DFT results

Calculations on MnCuRb<sub>2</sub>Cl<sub>6</sub> in P-3m1 with r2SCAN (remark: doubtful) yield a density of states within about 0.2 eV of the Fermi level of 0.742 states/eV per atom and a spin polarisation near the Fermi level of -24.09 %.

With HSE06, we obtain for Co5AlCu in I4mm (+1.6% biaxial strain in the (001) plane, other dimensions held) (remark: doubtful: the cells may be in different spin or electronic states, so their differences needn't come from the stated change) a density of states within about 0.2 eV of the Fermi level of 0.228 states/eV per atom, a spin polarisation near the Fermi level of 7.64 %, a largest spin moment on one atom of 2.220 μB, an energy relative to the unstrained cell of -0.860 meV/atom and a mean in-plane stress, positive in tension of 0.342 GPa.

Calculations on PtCo3Pd in Imm2 with r2SCAN yield a density of states within about 0.2 eV of the Fermi level of 0.859 states/eV per atom, a spin polarisation near the Fermi level of -68.85 % and a largest spin moment on one atom of 2.085 μB.

Calculations on Mn<sub>3</sub>GeTe<sub>4</sub> in I-42m (at the lattice parameters of Cu<sub>3</sub>GeTe<sub>4</sub>) with PBEsol yield a density of states within about 0.2 eV of the Fermi level of 0.833 states/eV per atom, a spin polarisation near the Fermi level of -66.01 % and a largest spin moment on one atom of 3.757 μB.

With LDA, we obtain for Al<sub>2</sub>GaBP<sub>4</sub> in Imm2 a density of states within about 0.2 eV of the Fermi level of 0.254 states/eV per atom.

Calculations on ordered Ba<sub>0.5</sub>Sr<sub>0.5</sub>ZnSn in P-3m1 with SCAN yield a density of states within about 0.2 eV of the Fermi level of 0.240 states/eV per atom.

With HSE06, we obtain for NiW<sub>3</sub>Nb<sub>2</sub> in C2 (P = 8 GPa) a density of states within about 0.2 eV of the Fermi level of 0.751 states/eV per atom.

With PBEsol, we obtain for AuEuP in I-4m2 a density of states within about 0.2 eV of the Fermi level of 1.877 states/eV per atom, a spin polarisation near the Fermi level of 88.02 %, a shear modulus (Hill average) of 35.78 GPa, a Young's modulus (Hill average) of 94.16 GPa, an elastic constant C11 of 128.1 GPa and an elastic constant C12 of 48.64 GPa.

With LDA, we obtain for AlGa<sub>4</sub>N<sub>2</sub>As<sub>3</sub> in R3m (under biaxial strain of +2% in the (0001) plane, other dimensions fixed) a density of states within about 0.2 eV of the Fermi level of 0.072 states/eV per atom.

Calculations on ZnSnMgSe<sub>3</sub> in P3m1 with WC yield a density of states within about 0.2 eV of the Fermi level of 0.061 states/eV per atom.

Calculations on RuMo in R-3m (at the lattice parameters of MoAg) with WC yield a density of states within about 0.2 eV of the Fermi level of 1.252 states/eV per atom and a mean Fermi velocity of 4.437 10⁵ m/s.

With WC, we obtain for CoRuMo<sub>2</sub> in P4/mmm a density of states within about 0.2 eV of the Fermi level of 0.904 states/eV per atom and a mean Fermi velocity of 4.915 10⁵ m/s.

With SOGGA, we obtain for Cu<sub>3</sub>MoTi<sub>3</sub> in R3m (P = 3 GPa) a density of states within about 0.2 eV of the Fermi level of 0.941 states/eV per atom.

With SCAN, we obtain for Al<sub>4</sub>IrCaSi<sub>2</sub> in P4/mmm a density of states within about 0.2 eV of the Fermi level of 0.177 states/eV per atom.

Calculations on InCaBr<sub>6</sub> in Fm-3m with r2SCAN+D3(BJ) yield a density of states within about 0.2 eV of the Fermi level of 1.063 states/eV per atom.

Calculations on CaS<sub>2</sub> in P-3m1 with rev-vdW-DF2 yield a density of states within about 0.2 eV of the Fermi level of 1.140 states/eV per atom, a mean Fermi velocity of 2.450 10⁵ m/s and an energy relative to the Pna21 structure of 670.4 meV/atom.

Calculations on Rh<sub>4</sub>Cr in I4/m (under biaxial strain of -3% in the (001) plane) with PBEsol yield a density of states within about 0.2 eV of the Fermi level of 1.117 states/eV per atom, a spin polarisation near the Fermi level of 12.70 %, a largest spin moment on one atom of 1.248 μB, an energy relative to the unstrained cell of 34.47 meV/atom and a mean in-plane stress, positive in tension of -14.49 GPa.

Calculations on GaNiSe<sub>2</sub> in P-4m2 with r2SCAN yield a density of states within about 0.2 eV of the Fermi level of 0.677 states/eV per atom and a mean Fermi velocity of 2.894 10⁵ m/s.

Calculations on PtPu in Pm-3m with PBEsol+SOC yield a density of states within about 0.2 eV of the Fermi level of 2.881 states/eV per atom, a largest spin moment on one atom of 4.732 μB, a largest orbital moment on one atom, in size of 2.558 μB and an energy relative to the Cmcm structure of 61.75 meV/atom.

With r2SCAN, we obtain for PuSb in P63/mmc a density of states within about 0.2 eV of the Fermi level of 1.980 states/eV per atom, a mean Fermi velocity of 0.662 10⁵ m/s, a spin polarisation near the Fermi level of 98.92 %, a largest spin moment on one atom of 5.052 μB and an energy relative to the Pm-3m structure of -87.80 meV/atom. In the lab, PuSb (Fm-3m) shows an ordered moment of 0.63 μB (for Pu).

Calculations on In<sub>5</sub>CuCo<sub>4</sub> in P4/mmm with MS-PBEl yield a density of states within about 0.2 eV of the Fermi level of 0.484 states/eV per atom, a spin polarisation near the Fermi level of -25.16 % and a largest spin moment on one atom of 1.007 μB.

With rev-vdW-DF2, we obtain for Sn<sub>2</sub>NbS<sub>2</sub>Se<sub>4</sub> in C2/m a density of states within about 0.2 eV of the Fermi level of 0.295 states/eV per atom.

With r2SCAN, we obtain for Rh<sub>2</sub>HfP<sub>2</sub> in P-3m1 (at the lattice parameters of HfCo<sub>2</sub>P<sub>2</sub>) a density of states within about 0.2 eV of the Fermi level of 0.398 states/eV per atom.

Calculations on Hf2Ga3 in Cmcm (+1.5% uniaxial strain along [010]) with SOGGA yield a density of states within about 0.2 eV of the Fermi level of 0.331 states/eV per atom.